| formula | symmetry | case | theory | remark | formation enthalpy [eV] |
|---|---|---|---|---|---|
| BiIn2SbTe6 | No. 8 | neutral tellurium-on-indium antisite defect (TeIn) (site 2 of 2), pure-element reservoirs, 30-atom supercell | HSE06+D3(BJ) | doubtful: it includes the strain energy of another functional's geometry | 1.56 |
| P | Amm2 | neutral Cu interstitial, 24-atom cell, from the pure elements | MACE-MPA-0+D3(BJ) (machine-learned potential) | - | -0.37 |
| NbWCN | No. 8 | neutral nitrogen vacancy (VN) (next to 1 Nb and 5 W), pure-element reservoirs, 24-atom supercell | GGA-PBEsol | - | 4.05 |
| Ca2RhPt3Sn4 | No. 115 | neutral tin vacancy (VSn) (site 1 of 3), pure-element reservoirs, 30-atom supercell | HSE | doubtful: it includes the strain energy of another functional's geometry | 1.76 |
| Hf2Ti4In3 | C2/m | neutral Hf-on-In antisite (next to 4 Hf, 2 In and 6 Ti), 27-atom cell, from the pure elements | HSE | doubtful: it includes the strain energy of another functional's geometry | 0.99 |
| CdZn5SSe5 | No. 8 | neutral zinc vacancy (VZn) (site 5 of 5), pure-element reservoirs, 36-atom supercell | LDA | doubtful: it includes the strain energy of another functional's geometry | 3.52 |
| In2Ga6As3Sb5 | No. 42 | neutral antimony self-interstitial (Sb_i), pure-element reservoirs, 32-atom supercell | GGA-PBEsol | - | 2.80 |
| TiNbMoGa | P4mm | neutral Ti-on-Nb antisite, 32-atom cell, from the pure elements | r²SCAN | - | -0.32 |
| Sr2Au3CuGa4 | C222 | neutral Au vacancy (4-fold site), 30-atom cell, from the pure elements | r²SCAN | - | 1.18 |
| BaSrAl4O8 | No. 44 | neutral hydrogen in an interstitial position (H_i), pure-element reservoirs, 28-atom supercell | r²SCAN | doubtful: this method may have relaxed the cell to another structure than the given one | 2.48 |
| Li6AsSb | No. 187 | neutral fluorine in an interstitial position (F_i), pure-element reservoirs, 24-atom supercell | WC | doubtful: it includes the strain energy of another functional's geometry | -3.94 |
| Mg4IrCu3 | No. 123 | neutral magnesium vacancy (VMg), pure-element reservoirs, 32-atom supercell | PET-OMat-S (machine-learned potential) | - | 1.70 |